Computed values

gadolinium nickel antimonide Gd$_{10}$NiSb$_5$ in I422, no. 97
functional: PBE+U
net magnetization: 5.00 Bohr magnetons per atom

intermetallic TiMoCoNi in F$\bar{4}$3m, no. 216, in the TiMoCoAl lattice
functional: PBE
net magnetization: 0.18 Bohr magnetons per atom

molybdenum indium selenide Mo$_4$InSe$_8$ in F$\bar{4}$3m, no. 216
functional: PBE
net magnetization: 0.00 Bohr magnetons per atom

cadmium manganese telluride CdMnTe$_2$ in Cm, no. 8, [100], [010] shear strain component = +0.75%
functional: rSCAN
net magnetization: 0.00 Bohr magnetons per atom